Simulation summary

B- and P-doped silica glass with B:P:Si = 3:2:14 (simulated as Si₂₈B₆P₄O₇₅), reaction P=O + HCl → P(Cl)-OH of one molecule with one P=O bond, at one 1.45 Å bond picked for a low transition state and for a low product, with the attacked P bonded to 4 O, and the double bond's O to 1 P, in the product by r²SCAN+rVV10 (remark: the glass is a bond-switching model) → P–O separation, attacked P to the O of the double bond 1.59 angstrom, distance of the molecule's chlorine atom from the attacked phosphorus atom 2.19 angstrom, d(Cl_molecule–H_transferred) 3.56 angstrom, distance from the double bond's O to the transferred H 0.97 angstrom